Computed values

We ran r²SCAN+rVV10 on an unsupported (100) nanosheet comprising 6 cationic layers of orthorhombic Pca21-Hf0.5Zr0.5O2 (polar axis along c, Hf and Zr occupying alternate planes, 1×2 surface supercell, bare, 1 Ca dopant(s) on Hf sites + 1 O vacancy per 51 Å², dopants in the central layers of the film) (remark: not checked against measurements; the doped film is only metastable) and found that its mean effective coordination number (ECoN) of Ca is 6.1, its mean Ca bond distance is 2.280 Å, its average net Bader charge per Ca atom is 1.58 e, its separation of the closest Ca–V_O pair is 2.26 Å and its mean change of the bond vectors well away from the dopants is 0.09 Å.